{"compound": "decomposition HCN* → CN* + H* over Si-terminated IrSi(011), indexed with b < a < c", "method": "harmonic transition-state theory on RPBE//rev-vdW-DF2", "base-10 logarithm of the forward reaction rate constant in s⁻¹ at 200 °C": 3.4, "base-10 logarithm of the forward reaction rate constant in s⁻¹ at 300 °C": 5.2, "base-10 logarithm of the forward reaction rate constant in s⁻¹ at 400 °C": 6.4, "base-10 logarithm of the per-site reverse rate constant in s⁻¹ at 300 °C and unit coverages": 4.9, "log10 of the reactive sticking probability at 300 °C": -6.3}
{"compound": "diamond cubic silicon", "system": "defect pair of an O interstitial and an Au substitutional, charge 0, spin 1/2, about Cs symmetry, nucleus: Si with 4 Si at 2.36 Å, 3.83 Å from the atom with the most spin, mean of 2 alike", "method": "DD-PBE0 on HSE06 geometries", "Voronoi atomic spin population ρ [electrons]": 0.033}
{"compound": "gaseous HfO(OH)", "system": "name: hydroxooxohafnium", "method": "ωB97M-V//ωB97X-D3(BJ)", "remark": "not checked against measurements", "vertical ionization energy [eV]": 7.36, "first adiabatic ionization energy [eV]": 7.22, "EA_vert [eV]": 1.56, "adiabatic electron affinity [eV]": 1.60, "VDE of the anion [eV]": 1.69}
{"compound": "amorphous 2:3:1 indium-gallium-zinc oxide", "system": "O atom (bonded to 2 In, 1 Ga and 1 Zn; 3.47 Å from the defect) at interstitial H (charge +1; as a hydroxyl; nearest metals Ga at 2.6 Å, In at 2.6 Å, Ga at 2.7 Å, In at 2.8 Å and In at 3.0 Å)", "method": "DFT-r2SCAN", "remark": "such values missed their lab check; a learned potential made the glass", "oxygen-17 quadrupolar coupling C_Q [MHz]": -2.69, "EFG tensor asymmetry": 0.89}
{"compound": "monolayer SnS2 on monolayer ZrS2 (parallel, AbC BcA stacking)", "system": "site letters run upward, cations lowercase and anions uppercase, layers constrained to equal in-plane lattice constants", "method": "rev-vdW-DF2", "remark": "not checked against measurements; sensitive to the choice of valence shells", "E − E(AbC AbC) [meV per unit cell]": 19.16, "interlayer spacing d (between the facing atomic planes) [Å]": 3.027}
{"compound": "the gas-phase silylation Rh(C2H4)2(acac) + SiH4 → Rh(C2H4)2(SiH3) + Hacac", "system": "Hacac: acetylacetone (enol), acac: acetylacetonate", "method": "PW6B95-D3(BJ)//ωB97X-D3(BJ)", "remark": "not checked against measurements", "H(TS) − ΣH(isolated starting reactants) at 298 K for step 1 of 2 on the singlet path [kJ mol⁻¹]": 27.5}
{"compound": "Pca2₁ ZrO2 with 6.25% Ge on the cation sites", "system": "(001) film with εxx = εyy = -2% in the film plane, one quasirandom Zr30Ge2O64 supercell, monodomain, index 1 for the long axis, index 3 for the polarization direction relative to fluorite", "method": "r2SCAN+rVV10", "piezoelectric tensor component e33 at fixed internal coordinates [C m⁻²]": 0.65, "e33 − e33^(0), with e33^(0) the clamped-ion term [C m⁻²]": -1.96, "unrelaxed-ion elastic constant C33 [GPa]": 451}
{"compound": "magnesium oxide", "space_group": "Fm-3m, #225", "system": "Hf incorporated on the Mg sublattice, global-minimum configuration found for each charge state", "method": "DD-r2SCAN", "remark": "the supercell may bias an open shell's anisotropy; not checked against measurements", "lowest (most negative or least positive) strain derivative of the formation energy among defect orientations, (001) biaxial tension, q = 0 [meV/%]": -167, "(dE_f/dε_∥)_max over orientations, (001) biaxial strain, tension positive, q = 0 [meV/%]": -146, "strain derivative of the defect formation energy for uniaxial stress along [110] (tensile strain positive), charge state 0, minimum over defect orientations [meV/%]": -111, "strain derivative of the defect formation energy for uniaxial stress along [110] (tensile strain positive), charge state 0, maximum over defect orientations [meV/%]": -46}
{"compound": "OH-terminated amorphous MoO3 (4.1 groups/nm², a model for natively oxidized Mo) relative to OH-terminated amorphous SiO2 (4.1 groups/nm²)", "system": "initial uptake of tricarbonyl(trimethylenemethane)ruthenium after the inhibitor 3-hexyne (100 Pa; a layer with a one-molecule gap in each cell wherever it stays), at 10 Pa precursor", "method": "transition-state theory on optB88-vdW//r2SCAN+rVV10 (no better than guessing on published processes)", "remark": "r2SCAN+rVV10 missed its lab check on sticking probabilities; first steps on ideal surfaces, not a film's selectivity; one patch of a glass that a learned potential made; the limits are for a further step that takes 1 s or no time; the reference surface relaxed to a lower form; the slab has a lower form; this approach missed its lab check on selectivity; uptake on oxidised Mo is rough", "lower bound on log₁₀(r_Mo,ox/r_SiO2) for oxidized Mo at 250 °C": -8.5, "lower bound on log₁₀(r_Mo,ox/r_SiO2) for oxidized Mo at 350 °C": -7.1, "upper limit of the common logarithm of the ratio of the uptake rate on oxidized molybdenum to that on SiO2 at 250 °C": -4.9, "upper limit of the common logarithm of the ratio of the uptake rate on oxidized molybdenum to that on SiO2 at 350 °C": -2.0}
{"compound": "amorphous HfO2 surface at a coverage of 6.7 OH per nm²", "system": "C atom (bonded to 3 H and Al; C-Al 1.99 Å) of intact adsorbed AlMe3, θ = 0.84 nm⁻²", "method": "r2SCAN+rVV10", "remark": "one small patch, and a learned potential made the glass; a bond of the surface opens", "smallest bonded C–H distance [Å]": 1.09, "d_max(C–H) [Å]": 1.10, "z coordinate relative to the highest non-hydrogen atom of the slab without adsorbate [Å]": 1.6}
{"compound": "amorphous Al2O3 with a surface fluorine density of 7.2 nm⁻²", "system": "N atom (bonded to 2 H and N, and to Al of the surface) of intact adsorbed N2H4, θ = 0.90 nm⁻²", "method": "r2SCAN ΔSCF on r2SCAN+rVV10 geometries", "remark": "its lab check passed, but had no case like this; one small patch, and a learned potential made the glass; the surface is metastable, as it has a lower form", "N 1s core-electron binding energy (CEBE) from the adsorbate-free substrate's vacuum level on a scale anchored to one measured line [eV]": 408.32}
{"compound": "a-Si3N4 surface bearing 4.3 NH2 groups and 4.3 NH groups per nm²", "system": "bis(cyclopentadienyl)ruthenium adsorbed, 1.16 nm² supercell", "method": "transition-state theory on optB88-vdW//r2SCAN+rVV10", "remark": "not checked against measurements; one patch of a glass that a learned potential made; the slab has a lower form", "activation energy for molecular desorption from the Arrhenius equation at 250 °C [eV]": 0.78, "base-10 logarithm of the rate constant for desorption of the intact molecule in s⁻¹ at 150 °C": 7.2, "base-10 logarithm of the rate constant for desorption of the intact molecule in s⁻¹ at 250 °C": 9.0, "base-10 logarithm of the rate constant for desorption of the intact molecule in s⁻¹ at 350 °C": 10.2, "base-10 logarithm of the rate constant for desorption of the intact molecule in s⁻¹ at 450 °C": 11.0}